Q: What does r²SCAN give for an O atom (bonded to 2 In and 2 Ga at 1.84 to 2.52 Å) in amorphous In-Ga-O with In:Ga = 1:5 (quenched structure 3, no defects) (remark: such values missed their lab check; a learned potential made the glass)?
A: The electric quadrupole coupling constant C_Q of the O-17 nucleus is 3.47 MHz and the η (EFG) is 0.62.